Computed values

According to optB88-vdW//rev-vdW-DF2, CH3CH2OH* dissociating to CH3CH2O* + H* on Ir(111) at 2.5 Me-amd/nm² (1.61 nm² cell, Me-amd: N,N'-dimethylacetamidinate) (remark: the same calculation in rev-vdW-DF2 missed its lab check on clean surfaces' barriers; it binds differently on the clean surface; the clean surface's cell may differ in width) has a coverage-induced shift of the transition-state energy from its clean-surface value, both relative to the gas phase of -0.13 eV.

At the r²SCAN+rVV10//rev-vdW-DF2 level, adsorbed CH3CH2I → adsorbed CH2CH2I + adsorbed H on Ru(0001) bearing 1.9 adsorbed chd per nm² (1.59 nm² cell, chd: 1,3-cyclohexadiene) (remark: the same calculation in rev-vdW-DF2 missed its lab check on clean surfaces' barriers; only an estimate, as no saddle converged; a reactant or product has no intact minimum; the clean surface's cell may differ in width; the clean surface's value is doubtful; further bonds break past the saddle) shows a coverage-induced shift of the transition-state energy from its clean-surface value, both relative to the gas phase of 1.16 eV.

According to optB88-vdW//rev-vdW-DF2, the reaction Rh(C2H4)2(acac)* → Rh(C2H4)(acac)* + C2H4* on Rh(111) precovered with 1.3 acac per nm² (1.57 nm² cell, acac: acetylacetonate) (remark: the same calculation in rev-vdW-DF2 missed its lab check on clean surfaces' barriers; DFT didn't follow the whole path; the clean surface's value is doubtful; it binds differently on the clean surface) has a coverage-induced shift of the transition-state energy from its clean-surface value, both relative to the gas phase of 0.26 eV.

At the RPBE//rev-vdW-DF2 level, *N2H4 → *NH2NH + *H on (CH3)3CN*-precovered Mo(321), 3.0 (CH3)3CN* nm⁻² (simulation cell of 1.67 nm² in the surface plane) (remark: the layer has a lower arrangement that the search missed; the search may have missed a lower arrangement of the layer; the clean surface's cell may differ in width) shows a coverage-induced shift of the transition-state energy from its clean-surface value, both relative to the gas phase of 0.49 eV.